First-principles data

When N on C's site next to a vacancy of C in C [Fd-3m] (charge 0, spin 1/2, about Cs symmetry, nucleus: C with 4 C at 1.53 to 1.55 Å, 2.42 Å from the atom with the most spin, mean of 2 alike, the lower in isotropic coupling's size of 2 such) is calculated with DFT-HSE06 (remark: may be spin-contaminated), the isotropic ¹³C hyperfine coupling a is 33.0 MHz, the axial ¹³C hyperfine coupling b (A∥ = a + 2b) is 4.88 MHz, the net spin on the atom (in its Voronoi cell) is 0.038 electrons, the net s spin on the atom (in its PAW sphere) is 0.005 electrons and the net p spin on the atom (in its PAW sphere) is 0.024 electrons. We ran HSE06 on r2SCAN geometries on an O atom (bonded to 1 In, 1 Ga and 2 Zn; 3.32 Å from the defect) at interstitial H (charge +1; as a hydroxyl; nearest metals In at 2.6 Å, Zn at 2.7 Å, In at 2.7 Å, Ga at 2.7 Å and In at 3.0 Å) in a-In–Ga–Zn–O with cation ratio In:Ga:Zn = 2:1:2 (remark: such values missed their lab check; a learned potential made the glass; the sign means little, as η is near 1) and found that its quadrupole coupling C_Q of ¹⁷O is 3.89 MHz. When Al(CH3)2 adsorbed on the CH3O-precovered Al-terminated Al3Ta(110) surface (8.6 CH3O/nm²) (supercell area of 1.4 nm²) is calculated with RPBE//rev-vdW-DF2 (remark: the same calculation in rev-vdW-DF2 missed its lab check on clean surfaces; the surface itself rearranges; the layer rearranges into a higher form than its reference, and a lower one may exist; an adsorbed state may be short-lived; the layer has a lower arrangement that the search missed), the formation energy (against Al(s), CH4(g) and H2(g)) is 1.55 eV. When a Ga atom (bonded to 4 O; 3.65 Å from the defect) at an O vacancy holding one H (charge -1; as H on metal; the missing O was bonded to 1 In, 1 Ga and 2 Zn; nearest metals In at 1.6 Å, Ga at 1.6 Å, Zn at 2.5 Å, Ga at 2.9 Å and Zn at 2.9 Å) in a-In–Ga–Zn–O with cation ratio In:Ga:Zn = 1:1:2 is calculated with DFT-r2SCAN (remark: such values missed their lab check; a learned potential made the glass; metals trap two of the electrons, and in HSE06 such forms are almost never as stable as charge +1), the quadrupole coupling C_Q of ⁷¹Ga is -16.1 MHz and the field-gradient asymmetry η is 0.19. When a TaCl adsorbate on Si-terminated TaSi2(10-12) bearing 5.2 Cl atoms nm⁻² (supercell area of 1.53 nm²) is calculated with RPBE//rev-vdW-DF2 (remark: the same calculation in rev-vdW-DF2 missed its lab check on clean surfaces; the layer rearranges into a higher form than its reference, and a lower one may exist), the formation energy (against Ta(s), HCl(g) and H2(g)) is -1.28 eV and the change in adsorption energy from the clean surface (positive if weaker) is 0.34 eV. We ran optB88-vdW//rev-vdW-DF2 on the reaction Al(iPr-amd)Cl* → Al(iPr-amd)* + Cl* on Al/Cu-terminated θ-CuAl2(101) (iPr-amd: N,N'-diisopropylacetamidinate) (remark: the same calculation in rev-vdW-DF2 missed its lab check; the top lies below the separated reactants or products) and found that its activation barrier from the adsorbed reactant is 0.29 eV. We ran HSE06 on r2SCAN+rVV10 geometries on wurtzite ZnO with La on 12.5% of the cation sites and compensating vacancies on 6.25% of the cation sites (stress-free, one quasi-random Zn39La6O48 cell) (remark: this method missed its lab check) and found that its calculated band gap (counting any defect levels) is 2.94 eV. We ran DFT-HSE06 on O interstitial near the amorphous HfO2/amorphous In2O3 interface (5.0 Å from interface 2 in a-In2O3, coordinated by 2 In and 1 O in the +2 charge state and by 3 In in the -2 charge state) (remark: one site in one model; the defect moves or rebonds away from this site) and found that its net spin moment (charge state 0) is 0.00 μB, its length of the O atom's shortest bond, to In (charge state 0) is 2.130 Å and its intrinsic atomic orbital (IAO) charge of the O atom (charge state 0) is -0.82 e. We ran DFT-HSE06 on Mg on Ti's site next to Y on Ti's site in anatase TiO2 [I41/amd] (in its lowest form at each charge) (remark: an unsure charge correction; not checked against measurements) and found that its change in formation energy at a hydrostatic volume change of +1.5% (charge -1, Fermi level at the valence band top) is -407 meV, its change in formation energy at +2% biaxial strain in the (001) plane (charge -1, Fermi level at the valence band top) is -420 meV and its change in formation energy at +1% strain under uniaxial stress along [100] in the most favourable orientation (charge -1, Fermi level at the valence band top) is -77 meV. When the magnesium interstitial in diamond cubic Si [Fd-3m] (charge +1, Td symmetry, atom: the defect's Mg, with 10 Si as neighbours) is calculated with DFT-r2SCAN (remark: a nearby empty level may soften the modes too much; may depend on the cell's size and k-points), the on-site force constant (stiffest axis, with all other atoms held) is 8.84 eV/Å², the on-site force constant (middle axis, with all other atoms held) is 8.67 eV/Å² and the on-site force constant (softest axis, with all other atoms held) is 8.64 eV/Å². When substitutional Zn on the Ga site at the Sb-core 90° Shockley partial in cubic GaSb [F-43m] (Burgers vector 1/6⟨112⟩, line along ⟨110⟩, glide plane (111), core structure: glide set, with the double-period reconstruction, one defect per 17.3 Å of line) is calculated with DFT-r2SCAN (remark: this method missed its lab check in Si; includes the potential of a charged line, which depends on the cell), the binding energy to the dislocation (positive if they attract, Fermi level 0.07 eV above the valence band) is 0.40 eV and the binding energy to the dislocation (positive if they attract, Fermi level 0.35 eV above the valence band) is 0.40 eV. We ran ωB97M-V/SMD//B3LYP-D4 on the aqueous oxidation of the Si-H bond of Si(OSiH3)(SiH3)2-H (a cluster model of silicon's native oxide) by H2O2 with F⁻ (microsolvated by 3 additional waters, 1 M etchant with its components preassociated, oxidation via a stepwise route) (remark: this method missed its lab check) and found that its gas-phase electronic part of the Gibbs energy barrier at 25 °C is -16.4 kJ/mol, its continuum solvation part of the Gibbs energy barrier at 25 °C is 66.2 kJ/mol, its zero-point part of the Gibbs energy barrier at 25 °C is -5.3 kJ/mol, its thermal enthalpy part of the Gibbs energy barrier at 25 °C is 0.6 kJ/mol and its entropic (-TΔS) part of the Gibbs energy barrier at 25 °C is 53.7 kJ/mol. We ran HSE06 on r2SCAN geometries on a Zn atom (bonded to 4 O; 2.43 Å from the defect) at interstitial H (charge -1; as a hydroxyl; nearest metals Zn at 2.4 Å, Zn at 2.7 Å, Zn at 2.7 Å, In at 2.8 Å and In at 2.9 Å) in amorphous In-Zn oxide (In:Zn = 1:3) (remark: such values missed their lab check; a learned potential made the glass; it may ionize in a larger cell; metals trap two of the electrons, and in HSE06 such forms are almost never as stable as charge +1; includes a lasting rearrangement of the glass; the sign means little, as η is near 1) and found that its quadrupole coupling C_Q of ⁶⁷Zn is -20.5 MHz. When Re on Ga's site in InGaZnO4 [P2/m] (Ga and Zn ordered in rows, charge +1, spin 3/2, about C1 symmetry, nucleus: O with 1 Re at 1.93 Å and 2 Zn at 1.98 to 2.07 Å, 1.93 Å from the atom with the most spin) is calculated with r2SCAN on HSE06 geometries, the quadrupole coupling eQVzz/h of ¹⁷O is -4.46 MHz and the net spin on the atom (in its Voronoi cell) is 0.157 electrons. When lanthanum replacing hafnium neighboring niobium replacing hafnium in monoclinic HfO2 (charge -1, spin 1/2, about C1 symmetry, nucleus: La with 7 O at 2.25 to 2.44 Å, part of the defect, 3.34 Å from the atom with the most spin) is calculated with DFT-HSE06 (remark: hardly checked against measurements for such a metal; the isotropic part lacks core polarization), the principal ¹³⁹La hyperfine value (smallest in size) is 1.34 MHz, the principal ¹³⁹La hyperfine value (middle in size) is 1.63 MHz and the principal ¹³⁹La hyperfine value (largest in size) is 3.05 MHz. When interstitial hydrogen near the interface between Al2O3 and Ge(001) (0.7 Å into the amorphous Al2O3 from interface 1, the upper (001) face of Ge against Al2O3, bonded to 1 O at charge +1, bonded to 1 O at charge -1) is calculated with TASK (remark: one site in one model; includes a wider rearrangement of the stack; the H stays a proton, with its electrons on the stack's own atoms; its depth differs with its charge; the same calculation in HSE06 missed its lab check), the effective correlation energy U (charge 0) is -3.20 eV.